## triclinic C₁₂H₁₄Cl₄N₄O₂Pt in P1̄, at 1.5 GPa
MVS results
calculated minimum direct band gap: 2.015 eV